First-principles data

DFT (r2SCAN) run on PdBi (space group P63/mmc) (remark: not checked against measurements) finished: square of the intraband plasma energy along the a axis = 52.7 eV², (ħω_p,c)² = 43.2 eV²
DFT (PBEsol) run on L10 TiGa (remark: not checked against measurements) finished: square of the intraband plasma energy along the a axis = 27.5 eV², (ħω_p,c)² = 19.0 eV²
DFT (PBEsol) run on L12 PdCu3 (space group Pm-3m) (remark: not checked against measurements) finished: Drude plasma frequency squared, (ħω_p,D)² = 49.1 eV²
DFT (PBEsol) run on cubic LiRhIn2 (space group Fm-3m) (remark: not checked against measurements) finished: Drude plasma frequency squared, (ħω_p,D)² = 49.4 eV²
r2SCAN + SOC run on tetragonal ZrNi2Si2 (space group I4/mmm) (remark: not checked against measurements) finished: square of the intraband plasma energy along the a axis = 21.7 eV², (ħω_p,c)² = 41.6 eV²
DFT (PBEsol) run on orthorhombic LuSi (space group Cmcm) (remark: not checked against measurements) finished: square of the intraband plasma energy along the a axis = 5.99 eV², bb component of the squared intraband plasma frequency, (ħω_p,bb)² = 9.56 eV², (ħω_p,c)² = 36.8 eV²
RPBE run on TaPd2 (space group Immm) (remark: not checked against measurements) finished: square of the intraband plasma energy along the a axis = 36.7 eV², bb component of the squared intraband plasma frequency, (ħω_p,bb)² = 32.2 eV², (ħω_p,c)² = 13.3 eV²
RPBE run on blue gold (AuIn2) (remark: not checked against measurements) finished: Drude plasma frequency squared, (ħω_p,D)² = 47.8 eV²
DFT (PBEsol) run on AlB2-type VB2 (space group P6/mmm) (remark: not checked against measurements) finished: square of the intraband plasma energy along the a axis = 34.8 eV², (ħω_p,c)² = 45.1 eV²
DFT (r2SCAN) run on CuAu3 (space group Pm-3m) (remark: not checked against measurements) finished: Drude plasma frequency squared, (ħω_p,D)² = 55.9 eV²
DFT (PBEsol) run on β-LiAl (remark: not checked against measurements) finished: Drude plasma frequency squared, (ħω_p,D)² = 9.35 eV²
RPBE run on tetragonal YC2 (remark: not checked against measurements) finished: square of the intraband plasma energy along the a axis = 38.1 eV², (ħω_p,c)² = 59.3 eV²
RPBE run on tetragonal Ni2B (space group I4/mcm) (remark: not checked against measurements) finished: square of the intraband plasma energy along the a axis = 20.0 eV², (ħω_p,c)² = 28.9 eV²
DFT (r2SCAN) run on tetragonal Pd5AgP (space group P4/mmm) (remark: not checked against measurements) finished: square of the intraband plasma energy along the a axis = 25.5 eV², (ħω_p,c)² = 23.1 eV²
DFT (PBEsol) run on Cu (space group Fm-3m) (remark: not checked against measurements) finished: Drude plasma frequency squared, (ħω_p,D)² = 82.4 eV²
r2SCAN + SOC run on cubic CaCu4In (space group F-43m) (remark: not checked against measurements) finished: Drude plasma frequency squared, (ħω_p,D)² = 26.2 eV²
r2SCAN + SOC run on rhombohedral SrCu2Ga (space group R-3m) (remark: not checked against measurements) finished: square of the intraband plasma energy along the a axis = 48.0 eV², (ħω_p,c)² = 5.58 eV²
DFT (r2SCAN) run on tetragonal ScCu2Si2 (space group I4/mmm) (remark: not checked against measurements) finished: square of the intraband plasma energy along the a axis = 22.1 eV², (ħω_p,c)² = 17.6 eV²
DFT (r2SCAN) run on Heusler Pd2ScAl (remark: not checked against measurements; the lattice has imaginary phonons at 295 K in one or more functionals) finished: Drude plasma frequency squared, (ħω_p,D)² = 35.4 eV²
RPBE run on LiPt (space group P-6m2) (remark: not checked against measurements) finished: square of the intraband plasma energy along the a axis = 61.3 eV², (ħω_p,c)² = 11.3 eV²
DFT (r2SCAN) run on orthorhombic CuS2 (space group Pnnm) (remark: not checked against measurements) finished: square of the intraband plasma energy along the a axis = 32.0 eV², bb component of the squared intraband plasma frequency, (ħω_p,bb)² = 19.4 eV², (ħω_p,c)² = 23.0 eV²
DFT (PBEsol) run on A15 Mo3Ge (remark: not checked against measurements) finished: Drude plasma frequency squared, (ħω_p,D)² = 32.5 eV²
RPBE run on A15 Mo3Al (remark: not checked against measurements) finished: Drude plasma frequency squared, (ħω_p,D)² = 16.0 eV²
DFT (PBEsol) run on L12 Al3Lu (space group Pm-3m) (remark: not checked against measurements) finished: Drude plasma frequency squared, (ħω_p,D)² = 37.4 eV²
RPBE run on D022 Al3Nb (space group I4/mmm), D0_22 structure (remark: not checked against measurements) finished: square of the intraband plasma energy along the a axis = 2.41 eV², (ħω_p,c)² = 3.00 eV²
RPBE run on CrB-type NbB (remark: not checked against measurements) finished: square of the intraband plasma energy along the a axis = 16.4 eV², bb component of the squared intraband plasma frequency, (ħω_p,bb)² = 24.8 eV², (ħω_p,c)² = 25.8 eV²